formula, case, method, remark, ⁶⁷Zn quadrupolar coupling constant C_Q [MHz]
low-density a-InGaZnO₄ (ρ = 5.53 g/cm³), "Zn atom (bonded to 3 O at 1.85 to 1.95 Å), melt-quench model no. 2, without defects", LAK on r2SCAN geometries, such values missed their lab check; a learned potential made the glass, 47.0